Formula & Symmetry & Method & Electrons' conductivity mass [mₑ] \\
\hline
Si2BP & I-42d & a thermal average over PBEsol's bands (fitted to HSE06's) & 0.32 \\
Ca$_2$PI & R-3m, rhombohedral & a thermal average over PBEsol's bands (fitted to HSE06's) & 0.46 \\